Calculated properties

At the r²SCAN+rVV10 level, the reaction WF6 → WF5* + F* (dissociative adsorption) on monolayer MoS2, with one top S in 16 missing (surface supercell of 1.40 nm²) (remark: the saddle covers only part of the step) shows a Bader charge of the reacting Mo atom at the transition state of 1.37 e, a Bader charge of the reacting S atom at the transition state of -0.64 e, a Bader charge of the reacting W atom at the transition state of 3.05 e and a Bader charge of the reacting F atom at the transition state of -0.76 e.